CsCaBi in P4/nmm (temperature: 300, doping: 20) was studied in a constant relaxation time in r²SCAN with spin-orbit coupling, where its S (n-type, 10²⁰ cm⁻³, 300 K, constant τ) equals -35 μV K⁻¹ and its thermopower at 300 K for hole doping of 10²⁰ cm⁻³ within the constant scattering time approximation equals 248 μV K⁻¹.
Within a constant relaxation time in r²SCAN with spin-orbit coupling, intermetallic Na₃Li₄Ca₄Bi₅ in I4̄ (temperature: 300, doping: 20) is found to have a S (n-type, 10²⁰ cm⁻³, 300 K, constant τ) of -106 μV K⁻¹ and a thermopower at 300 K for hole doping of 10²⁰ cm⁻³ within the constant scattering time approximation of 255 μV K⁻¹.
LiZrIrSn in F-43m (temperature: 300, doping: 20) was studied in a constant relaxation time in r²SCAN with spin-orbit coupling, where its S (n-type, 10²⁰ cm⁻³, 300 K, constant τ) equals -349 μV K⁻¹ and its thermopower at 300 K for hole doping of 10²⁰ cm⁻³ within the constant scattering time approximation equals 235 μV K⁻¹.
Cu2ZnTiS4 in I-4 (temperature: 300, doping: 20) was studied in a constant relaxation time in r²SCAN with spin-orbit coupling, where its S (n-type, 10²⁰ cm⁻³, 300 K, constant τ) equals -126 μV K⁻¹ and its thermopower at 300 K for hole doping of 10²⁰ cm⁻³ within the constant scattering time approximation equals 302 μV K⁻¹.